We ran r2SCAN meta-GGA on PbGeSi4 [Imm2] and found that its elastic Debye temperature θD is 381.8 K.
We ran AM05 on In2PdNi [P4/mmm] and found that its elastic Debye temperature θD is 261.1 K.
We ran DFT-LDA on trigonal Ba3STe2 [P-3m1] and found that its elastic Debye temperature θD is 201.9 K.
We ran GGA-PBEsol on Mg2LaTaSe6 [R-3] and found that its elastic Debye temperature θD is 244.5 K.